| Crystal | Symmetry | Case | Functional | Remark | Result |
|---|---|---|---|---|---|
| excess Ba atom dissolved in methylated organosilicate (SiCOH), one –CH3 per Si | - | charge 0, mean over cells' lowest sites | r²SCAN | the glass is a bond-switching model | net atomic charge of Ba from Bader analysis 1.65 e; total magnetic moment 0 μ_B |
| BaTiO3 | P4mm | tetragonal perovskite structure | r²SCAN | - | Bader charge of Ba (on the site beside 12 O) 1.57 e; Bader charge of O (on the site beside 2 Ti, the lower of its 2 distinct values) -1.30 e; Bader charge of O (on the site beside 2 Ti, the higher of its 2 distinct values) -1.26 e; Bader charge of Ti (on the site beside 6 O) 2.29 e |
| one excess Ba atom in organosilicate low-k dielectric (SiCOH) with 1/4 of bridges as CH2 | - | charge +2, mean over cells | r²SCAN | the glass is a bond-switching model | QTAIM charge of Ba at the transition state of migration 1.70 e; net spin moment at the transition state of migration 0 μ_B; nearest-neighbour distance of Ba at the migration saddle point 2.57 angstrom; deformation energy of the glass at the diffusion transition state 1.49 eV |